{"formula": "CrNiCsI6", "sg": "F-43m", "xc": "r2SCAN+rVV10", "magnetic moment [μ_B/atom]": 0.58}
{"formula": "CdYCsSe3", "sg": "Cmcm", "xc": "r2SCAN+rVV10", "magnetic moment [μ_B/atom]": 0.00}